We ran r2SCAN+U+rVV10 on the (11-20) surface plane of WMnMg2O6 (R3) (remark: a learned potential puts a cut that couldn't be used 0.56 J/m² lower) and found that its EA (semi-local DFT) is 3.86 eV and its semilocal ionization energy is 6.23 eV.